Compound, Symmetry, Theory, Remark, Energy of formation [eV/atom]
Ta2Al5Co, Cmmm, LAK, not the ground state; doubtful: it includes the strain energy of another functional's geometry, -0.2
Zr2AlN, R-3m, r²SCAN, -, -1.2
Pb3SnSe2S2, C2/m, r²SCAN, -, -0.6
Ti2NbPt, Fm-3m, GGA-PBEsol, -, -0.6
Cu2HgPbS2Te2, Fmm2, MS-PBEl, doubtful: it includes the strain energy of another functional's geometry, -0.1
Mg2Cd4Se3STe2, P1, PET-OMAD-S (machine-learned potential), -, -0.7
Cd2PAt, I-42d, HSE, -, -0.5
CaCu2Al3, P6/mmm, vdW-DF2, -, -0.4
CaPdCu, Imma, GGA-PBEsol, -, -0.5
Lu2Ni2Al, Immm, GGA-PBEsol, -, -0.6
TiTaAl, P6_3/mmc, SCAN+rVV10, -, -0.3
Sr2YNbO6, C2/m, HSE, -, -3.3
LaCo2GeP, I4mm, HSE, doubtful: it includes the strain energy of another functional's geometry, -0.8
KCaIrH6, F-43m, GGA-PBEsol, -, -0.5
AgCuGa, P-6m2, r2SCAN-L, -, 0.0
NaHg2GaTe4, I-42m, MACE-MPA-0 (machine-learned potential), -, -0.4